Computed values

1. amorphous SiBCN (hydrogen content 8 at.%, cell composition Si₂₈B₂₄N₅₄C₈H₁₀), reaction B-C + H2 → B-H + H-C of one molecule with one B-C bond, for a single site chosen for its low-energy transition state, bond length 1.72 Å, the B under attack bound to 1 N and 2 C and the departing C to 4 B, B–C–B angles to the bond 87°, 109° and 119°: rev-vdW-DF2 on r2SCAN+rVV10 geometries (remark: not checked against measurements; the glass is a bond-switching model; this glass's gap and easiest reactions may be those of defects) pre-reaction complex (PRC) formation energy from the free gas molecule and the empty glass host -0.18 eV
2. a-SiCN:H (39 at.% H, Si₃₆N₂₂C₂₈H₅₄), reaction Si-N + H2 → Si-H + H-N of one molecule with one Si-N bond, one site chosen for a low TS energy: bond length 1.79 Å, Si under attack bound to 1 N and 3 C, departing N bound to 3 Si at 106° and 115° from the bond: r2SCAN on r2SCAN+rVV10 geometries (remark: not checked against measurements; the glass is a bond-switching model) pre-reaction complex (PRC) formation energy from the free gas molecule and the empty glass host -0.03 eV
3. glassy phosphosilicate network of composition Si₃₂P₄O₇₄ with 0.125 P atoms per Si, reaction P=O + HF → P(F)-OH of one molecule with one P=O bond, one reacting P=O bond (1.45 Å, chosen for a low TS), attacked P center bonded to 4 O in all, the bond's O to 1 P: rev-vdW-DF2 on r2SCAN+rVV10 geometries (remark: not checked against measurements; the glass is a bond-switching model) pre-reaction complex (PRC) formation energy from the free gas molecule and the empty glass host -0.50 eV
4. non-crystalline SiOₓ of composition x = 1.5 (Si₄₄O₆₆ cell), reaction Si-O + HF → Si-F + H-O of one molecule with one Si-O bond, one site chosen for a low TS energy: bond length 1.65 Å, Si under attack bound to 3 O and 1 Si, departing O bound to 2 Si, ∠Si–O–Si = 136°: r2SCAN on r2SCAN+rVV10 geometries (remark: not checked against measurements; the glass is a bond-switching model) pre-reaction complex (PRC) formation energy from the free gas molecule and the empty glass host -0.29 eV
5. hydrogenated amorphous silicon nitride (SiN:H) with 20% H (modelled as Si44N62H26), reaction Si-N + NH3 → Si-NH2 + H-N of one molecule with one Si-N bond, at one 1.71 Å bond picked as typical, with the attacked Si bonded to 4 N, and the leaving N to 3 Si at angles of 111° and 131° to the bond: rev-vdW-DF2 on r2SCAN+rVV10 geometries (remark: not checked against measurements; the glass is a bond-switching model) pre-reaction complex (PRC) formation energy from the free gas molecule and the empty glass host 1.10 eV
6. Si₂₈B₆P₄O₇₅ glass (a borophosphosilicate with Si, B and P in the atomic proportions 14:3:2), reaction Si-O + HF → Si-F + H-O of one molecule with one Si-O bond, one representative site, d(Si–O) = 1.61 Å, ∠Si–O–Si = 137°, attacked Si bound to 4 O, leaving O to 2 Si: rev-vdW-DF2 on r2SCAN+rVV10 geometries (remark: not checked against measurements; the glass is a bond-switching model) pre-reaction complex (PRC) formation energy from the free gas molecule and the empty glass host -0.16 eV
7. densified amorphous SiO2, reaction Si-O + HF → Si-F + H-O of one molecule with one Si-O bond, at one 1.63 Å bond picked as typical, with the attacked Si bonded to 4 O, and the leaving O to 2 Si at an angle of 148° to the bond: r2SCAN on r2SCAN+rVV10 geometries (remark: not checked against measurements; the glass is a bond-switching model) pre-reaction complex (PRC) formation energy from the free gas molecule and the empty glass host 0.82 eV
8. amorphous silicon oxyfluoride (SiOF) whose F atomic fraction is 7% (represented by Si₃₆F₈O₆₈), reaction Si-F + H2O → Si-OH + HF of one molecule with one Si-F bond, one bond (1.58 Å) selected as representative, nearest neighbors of the attacked Si: F 1.58 Å, O 1.60 Å, O 1.60 Å, O 1.63 Å, leaving F bonded to 1 Si: r2SCAN on r2SCAN+rVV10 geometries (remark: not checked against measurements; the glass is a bond-switching model) pre-reaction complex (PRC) formation energy from the free gas molecule and the empty glass host -0.33 eV
9. a-SiCN:H (21 at.% H, Si₄₆N₃₂C₂₆H₂₈), reaction Si-H + HF → Si-F + H2 of one molecule with one Si-H bond, at one 1.49 Å bond picked as typical, with the attacked Si bonded to H at 1.49, N at 1.81, C at 1.94 and C at 2.13 Å, and the leaving H to 1 Si: rev-vdW-DF2 on r2SCAN+rVV10 geometries (remark: not checked against measurements; the glass is a bond-switching model; this glass's gap and easiest reactions may be those of defects) pre-reaction complex (PRC) formation energy from the free gas molecule and the empty glass host -1.05 eV
10. borosilicate glass (Si₃₀B₈O₇₂ model, Si:B = 15:4), reaction B-O + NH3 → B-NH2 + H-O of one molecule with one B-O bond, one site picked for a low-lying product, d(B–O) = 1.37 Å, ∠B–O–B = 130°, attacked B bound to 3 O, leaving O to 2 B: rev-vdW-DF2 on r2SCAN+rVV10 geometries (remark: not checked against measurements; the glass is a bond-switching model) pre-reaction complex (PRC) formation energy from the free gas molecule and the empty glass host -1.02 eV
11. OSG (SiCOH) with one methyl group per Si atom (modeled as Si₂₂C₂₂O₃₃H₆₆), reaction Si-O + HF → Si-F + H-O of one molecule with one Si-O bond, scissile bond 1.63 Å, one site picked for low product energy, Si reaction center bound to 3 O and 1 C, departing O bound to 2 Si at 135° from the scissile bond: r2SCAN on r2SCAN+rVV10 geometries (remark: not checked against measurements; the glass is a bond-switching model) pre-reaction complex (PRC) formation energy from the free gas molecule and the empty glass host -0.12 eV
12. amorphous hydrogenated silicon carbide (a-SiC:H) containing 42 at.% hydrogen (Si₄₀C₄₄H₆₀ model), reaction Si-H + H2O → Si-OH + H2 of one molecule with one Si-H bond, one bond (1.48 Å) selected as representative, nearest neighbors of the attacked Si: H 1.48 Å, C 1.87 Å, C 1.89 Å, C 1.90 Å, leaving H bonded to 1 Si: r2SCAN on r2SCAN+rVV10 geometries (remark: not checked against measurements; the glass is a bond-switching model) pre-reaction complex (PRC) formation energy from the free gas molecule and the empty glass host -0.14 eV
13. amorphous-phase Si₂N₂O, reaction Si-O + H2 → Si-H + H-O of one molecule with one Si-O bond, single site chosen for a low-energy transition state: bond length 1.64 Å, Si under attack with 1 O and 3 N neighbors, departing O with 2 Si neighbors and a bond angle of 115°: rev-vdW-DF2 on r2SCAN+rVV10 geometries (remark: not checked against measurements; a learned potential made the glass) pre-reaction complex (PRC) formation energy from the free gas molecule and the empty glass host 0.03 eV
14. silicon-rich amorphous SiN:H containing 13 at.% hydrogen (modeled as Si₅₂N₅₆H₁₆), reaction Si-Si + HF → Si-F + H-Si of one molecule with one Si-Si bond, at one 2.56 Å bond picked for a low transition state, with the attacked Si bonded to 1 H, 2 N and 1 Si, and the leaving Si to 1 N and 3 Si at angles of 89°, 118° and 126° to the bond: r2SCAN on r2SCAN+rVV10 geometries (remark: not checked against measurements; the glass is a bond-switching model) pre-reaction complex (PRC) formation energy from the free gas molecule and the empty glass host -0.58 eV
15. organosilicate glass (SiCOH) with CH2 as a quarter of its bridges (modelled as Si32C16O48H32), reaction Si-C + H2 → Si-H + H-C of one molecule with one Si-C bond, at one 1.86 Å bond picked as typical, with the attacked Si bonded to 2 O and 2 C, and the leaving C to 2 H and 2 Si at angles of 107°, 110° and 115° to the bond: rev-vdW-DF2 on r2SCAN+rVV10 geometries (remark: not checked against measurements; the glass is a bond-switching model) pre-reaction complex (PRC) formation energy from the free gas molecule and the empty glass host -0.02 eV
16. porous organosilicate glass (SiCOH) with two methyl groups to three Si (modelled as Si27C18O45H54), reaction Si-O + HCl → Si-Cl + H-O of one molecule with one Si-O bond, at one 1.63 Å bond picked for a low product, with the attacked Si bonded to 3 O and 1 C, and the leaving O to 2 Si at an angle of 151° to the bond: r2SCAN+rVV10 (remark: not checked against measurements; the glass is a bond-switching model) pre-reaction complex (PRC) formation energy from the free gas molecule and the empty glass host -0.36 eV
17. amorphous SiOCN (hydrogen content 11 at.%, cell composition Si₄₀O₄₀N₁₈C₁₀H₁₄), reaction Si-N + NH3 → Si-NH2 + H-N of one molecule with one Si-N bond, at one 1.75 Å bond picked for a low transition state and for a low product, with the attacked Si bonded to 2 O and 2 N, and the leaving N to 3 Si at angles of 125° and 126° to the bond: rev-vdW-DF2 on r2SCAN+rVV10 geometries (remark: not checked against measurements; the glass is a bond-switching model) pre-reaction complex (PRC) formation energy from the free gas molecule and the empty glass host -0.63 eV
18. amorphous-phase Hf₂Si₂O₅N₂, reaction Si-N + H2O → Si-OH + H-N of one molecule with one Si-N bond, at one 1.69 Å bond picked as typical, with the attacked Si bonded to 3 O and 1 N, and the leaving N to 2 Si and 1 Hf at angles of 121° and 139° to the bond: r2SCAN on r2SCAN+rVV10 geometries (remark: not checked against measurements; a learned potential made the glass; other bonds change too; the search is unsure in glasses with a metal) pre-reaction complex (PRC) formation energy from the free gas molecule and the empty glass host -0.07 eV
19. organosilica glass (SiCOH) with Si:CH3 = 3:1 (model composition Si₃₀C₁₀O₅₅H₃₀), reaction Si-CH3 + H2 → Si-H + CH4 of one molecule with one Si-CH3 bond, one typical bond, r = 1.83 Å, θ(Si–C–X) = 109°/111°/113°, nearest neighbors of attacked Si: 3 O and 1 C, of leaving C: 3 H and 1 Si: r2SCAN on r2SCAN+rVV10 geometries (remark: not checked against measurements; the glass is a bond-switching model) pre-reaction complex (PRC) formation energy from the free gas molecule and the empty glass host 0.02 eV
20. amorphous-phase MgSiO₃, reaction Mg-O + H2O → Mg-OH + H-O of one molecule with one Mg-O bond, for one 1.91 Å bond chosen for a low-energy transition state, attacked Mg bonded to 5 O, leaving O bonded to 1 Si and 2 Mg at 88° and 170° to that bond: rev-vdW-DF2 on r2SCAN+rVV10 geometries (remark: not checked against measurements; a learned potential made the glass; other bonds change too; the search is unsure in glasses with a metal) pre-reaction complex (PRC) formation energy from the free gas molecule and the empty glass host -1.32 eV
21. SiO₂ glass with six Si atoms per OH group (represented by Si₃₆O₇₅H₆), reaction Si-OH + H2 → Si-H + H2O of one molecule with one Si-OH bond, single site chosen for low TS energy, bond length: 1.62 Å, attacked Si coordination: 4 O, leaving O coordination: 1 H + 1 Si, bond angle at that O: 114°: rev-vdW-DF2 on r2SCAN+rVV10 geometries (remark: not checked against measurements; the glass is a bond-switching model) pre-reaction complex (PRC) formation energy from the free gas molecule and the empty glass host -0.12 eV
22. amorphous-phase Zn₂SiO₄, reaction Si-O + HF → Si-F + H-O of one molecule with one Si-O bond, one scissile bond (1.6 Å, chosen for a low TS), attacked Si center bound to 4 O, leaving-group O to 1 Si and 1 Zn at 109° to the scissile bond: r2SCAN+rVV10 (remark: not checked against measurements; a learned potential made the glass; other bonds change too; the search is unsure in glasses with a metal; the molecule is no longer intact at the start) pre-reaction complex (PRC) formation energy from the free gas molecule and the empty glass host -1.26 eV
23. amorphous-phase Si₄O₅N₂, reaction Si-N + H2O → Si-OH + H-N of one molecule with one Si-N bond, for one typical Si–N bond of length 1.76 Å, Si bound to 3 O and 1 N, departing N bound to 3 Si, Si–N–Si angles of 111° and 119° to this bond: r2SCAN on r2SCAN+rVV10 geometries (remark: not checked against measurements; a learned potential made the glass) pre-reaction complex (PRC) formation energy from the free gas molecule and the empty glass host -0.16 eV
24. amorphous-phase La₂Si₂O₇, reaction La-O + H2O → La-OH + H-O of one molecule with one La-O bond, one typical reaction site, bond length 2.51 Å, first shell of the attacked La: 7 O, of the leaving O: 1 Si and 2 La at 97° and 136° to the bond: rev-vdW-DF2 on r2SCAN+rVV10 geometries (remark: not checked against measurements; a learned potential made the glass; other bonds change too; the search is unsure in glasses with a metal) pre-reaction complex (PRC) formation energy from the free gas molecule and the empty glass host -0.17 eV